According to PBEsol, the band of the torsion of OH bonded to Hf (one mode per cell) at the reacting site before the step Hf-O-H* + Hf(NMe2)4 → Hf-O-Hf(NMe2)3* + HNMe2 (earlier: HfCl4 binds at O-H and loses Cl as HCl, then H2O replaces the grafted group's Cl with OH, releasing HCl (three times)) on Q³ α-cristobalite SiO2(101) surface (4.9 SiOH nm⁻²) (1.6 nm² supercell) (remark: not checked against measurements; less sure, as it couples to atoms that were held; rough, from few k-points) has a sum of the two in-plane components of the infrared intensity per cell of 9.2 km/mol.